DFT results

the scandium indium gallium nitride Sc$_{2}$InGaN$_{4}$ (P2/m) was studied in PBEsol, where its cell volume per atom equals 11.1 A^3/atom. Within rVV10, NiNbTe (P3m1) is found to have a lowest ω$_{opt}$(Γ) (< 0 if imaginary) of 124.6 1/cm.